{"formula": "Pb3Hg3SeTeS4", "sg": "Cm", "xc": "r²SCAN", "energy relative to the composition-weighted average of Pb3Hg3SeTe5 and Pb3Hg3SeS5 in their Cm forms [meV per atom]": 24.84}
{"formula": "BaPd3Ge", "sg": "Imma", "xc": "HSE06", "density of states within about 0.4 eV of the Fermi energy [states/eV per atom]": 0.353}
{"formula": "orthorhombic copper metagermanate", "case": "copper-site aluminum (Al(Cu)), 1 out of 8", "xc": "rVV10", "remark": "not the ground state", "substitution energy [eV]": -5.5}
{"formula": "Zr5AlPb2 (101)", "sg": "I4/mcm", "case": "4.9 Å thin film", "xc": "r²SCAN", "mean nearest-neighbor separation [angstrom]": 2.876, "geometric slab thickness excluding atomic radii [angstrom]": 3.578, "minimum distance between any two atoms [angstrom]": 2.722}
{"formula": "pyrite-type platinum dinitride", "case": "platinum-site vanadium, 1 out of 8", "xc": "r²SCAN-L", "remark": "doubtful: the moment doesn't fit the electron count, so bands are partly filled on this k-mesh", "net spin magnetisation per cell [μB]": 1.281, "maximum atom-resolved spin moment [μB]": 1.449}
{"formula": "SnPS3", "sg": "R-3", "case": "sheet, 3 layers", "xc": "r²SCAN+rVV10", "mean nearest-neighbor separation [angstrom]": 2.202, "out-of-plane distance between the outermost atoms [angstrom]": 16.20, "mean interlayer distance [angstrom]": 6.435}
{"formula": "ScBiTe3", "case": "neutral scandium-on-bismuth antisite defect (Sc(Bi)) in a sheet, 35 atoms per supercell", "xc": "PBEsol", "remark": "doubtful", "IP [eV]": 5.8}
{"formula": "Ti2RhSi2", "sg": "P4/mbm", "case": "As substituting for Si, 1 in 12", "xc": "r²SCAN", "density of states within about 0.4 eV of the Fermi energy [states/eV per atom]": 0.502}
{"formula": "Pb6Se5Te", "sg": "P-3m1", "case": "lead-site bismuth (Bi(Pb)) (site 1 of 3), 1 out of 18", "xc": "optB88-vdW", "remark": "doubtful: it includes the strain energy of another functional's geometry", "substitution energy [eV]": 1.1}
{"formula": "KRb5Br6", "sg": "Cm", "xc": "LDA", "electron effective mass m* [m0]": 0.34}
{"formula": "Hf4SnSe10", "sg": "C2/m", "case": "neutral Se vacancy (site 2 of 5), 30-atom cell", "xc": "r²SCAN+D3(BJ)", "average outward movement of the atoms coordinating the defect site [angstrom]": 0.367, "maximum change in position of a host atom [angstrom]": 0.529}
{"formula": "ordered GaSe0.75S0.25", "sg": "C2/m", "case": "2D sheet, 1-layer slab", "xc": "LDA", "remark": "doubtful", "electron affinity [eV]": 4.0}
{"formula": "ordered Sn0.8Ge0.2S0.8Se1.2", "sg": "Cm", "case": "2D sheet, 1-layer slab", "xc": "r²SCAN+D3(BJ)", "electron effective mass m* [m0]": 0.37}
{"formula": "Ni2CuAl4", "sg": "Amm2", "case": "(010) surface, 5.5 Å film", "xc": "PET-OMat-S (machine-learned potential)", "remark": "doubtful: the cells may differ in a second way, such as a distortion that only some of them made, so their differences needn't come from the stated change", "γ_surf [J m-2]": 1.6}
{"formula": "InAl4N4Sb", "sg": "I-4", "xc": "r²SCAN", "remark": "doubtful", "mh* (harmonic average over directions) [m0]": 1.612}
{"formula": "TiMo6 (100)", "sg": "Fmmm", "case": "7.8 Å thin film", "xc": "r²SCAN+SOC", "vacuum work function [eV]": 3.9}
{"formula": "Ca2PN3 (001)", "sg": "Cmce", "case": "16.8 Å thin film", "xc": "TM", "IP [eV]": 4.1}
{"formula": "ordered In0.1Al0.9Sb", "sg": "P1", "case": "neutral antimony vacancy (V(Sb)) (site 3 of 10), 40-atom host supercell, chemical potentials taken from the elemental phases", "xc": "PBEsol", "energy of formation [eV]": 3.0}
{"formula": "CoPt3", "sg": "Pm-3m", "case": "Cu substituting for Co, 1 in 8", "xc": "HSE06", "density of states within about 0.4 eV of the Fermi energy [states/eV per atom]": 0.527, "spin polarization near EF [%]": -0.02, "net spin magnetisation per cell [μB]": 22.2, "maximum atom-resolved spin moment [μB]": 2.490}
{"formula": "ZrSn2Se6", "case": "selenium-site phosphorus (P(Se)) in a sheet, 1 out of 24", "xc": "HSE06", "calculated width of the largest electronic gap close to EF [eV]": 0.692, "calculated energy gap between occupied and unoccupied states [eV]": 0.000}
{"formula": "Pd20AgAu3", "sg": "I4/mmm", "xc": "EAM (force field)", "transverse acoustic velocity vT in polycrystalline form [km s⁻¹]": 1.852, "θD from elastic constants [K]": 252.3}
{"formula": "GaSe", "sg": "P-6m2", "case": "B substituting for Se (site 1 of 2), 1 in 16", "xc": "r²SCAN+D3(BJ)", "remark": "doubtful", "substitution energy [eV]": 4.3}
{"formula": "ordered In0.8Ga0.2Te0.6Se0.4 (11-20)", "sg": "R-3m", "case": "8.4 Å thin film", "xc": "WC", "remark": "doubtful: it includes the strain energy of another functional's geometry", "γ_surf [J m-2]": 0.4}
{"formula": "Y2Pt4ZnGa3", "sg": "C222", "case": "gallium-site germanium (Ge(Ga)) (8-fold site), 1 out of 9", "xc": "AM05", "remark": "doubtful: it includes the strain energy of another functional's geometry", "substitution energy [eV]": 0.2}
{"formula": "HfNiAl5", "sg": "P4/mmm", "case": "Ti substituting for Hf, 1 in 4", "xc": "PBEsol", "substitution energy [eV]": 0.1}
{"formula": "FeNi5 (110)", "sg": "P4/mmm", "case": "5.2 Å thin film", "xc": "r²SCAN", "mean nearest-neighbor separation [angstrom]": 2.429, "geometric slab thickness excluding atomic radii [angstrom]": 3.707, "minimum distance between any two atoms [angstrom]": 2.414}
{"formula": "antimony(III) sulfide", "sg": "P-1", "case": "2D sheet, 1-layer slab", "xc": "rVV10", "electron affinity [eV]": 3.5}
{"formula": "Al6P3AsSb2", "sg": "P3m1", "case": "aluminum-site mercury (Hg(Al)) (site 4 of 6), 1 out of 18", "xc": "PBE0", "remark": "doubtful", "net spin magnetisation per cell [μB]": 0.000, "maximum atom-resolved spin moment [μB]": 0.000}
{"formula": "cadmium silicon diphosphide chalcopyrite", "case": "phosphorus-site tellurium (Te(P)), 1 out of 16", "xc": "HSE06", "remark": "doubtful: it includes the strain energy of another functional's geometry", "substitution energy [eV]": 1.7}
{"formula": "tin ditelluride", "sg": "P63mc", "case": "tellurium-site antimony (Sb(Te)) (site 1 of 2), 1 out of 16", "xc": "HSE06", "density of states within about 0.4 eV of the Fermi energy [states/eV per atom]": 0.388}
{"formula": "SrPdCuGe2 (100)", "sg": "I-4m2", "case": "6.5 Å thin film", "xc": "r²SCAN", "mean nearest-neighbor separation [angstrom]": 2.588, "geometric slab thickness excluding atomic radii [angstrom]": 4.676, "minimum distance between any two atoms [angstrom]": 2.392}
{"formula": "ordered Sn0.5Ge0.25Si0.25", "sg": "P21/m", "xc": "SevenNet-0+D3(BJ) (machine-learned potential)", "bulk modulus B0 [GPa]": 50}